Computed values

| formula | space group | method | formation energy [eV/atom] |
|---|---|---|---|
| Y2MnInC | P4/mmm | r²SCAN | -0.53 |
| NaPd2PtSi2 | Imm2 | r²SCAN | -0.67 |
| C₂₆H₃₂N₄NiO₄P₂S₄ | P1̄ | r²SCAN+rVV10 | -0.20 |
| K₂YPaS₄ | P2/m | r²SCAN+rVV10 | -1.95 |
| V₂MoCr₃ | Cmmm | r²SCAN | 0.05 |
| Rb₃Pu₂HfS₆ | C2/m | r²SCAN+rVV10 | -1.86 |
| NdDyCr₂O₈ | F222 | r²SCAN+U | -2.77 |
| Rb₄Ce₃YS₈ | R3̄m | r²SCAN+rVV10 | -2.14 |